1. otherwise H-covered Si(110), reaction Si2H6(g) → Si2H5* + H* (dissociative adsorption) at two top atoms that surface each other across a trough (bare Si and bare Si), 1.25 nm² cell: r2SCAN+rVV10 length of the newly formed Si-Si bond in the product 2.37 Å, interatomic distance of the newly created H-Si bond in the reaction product 1.49 Å